We ran PBE+D3 on LaPt intermetallic (space group Cmcm) and found that its ΔE_f is -1.1 eV/atom. Experimentally, it has a formation enthalpy of -199 kJ/mol (298 K, high temperature calorimetry).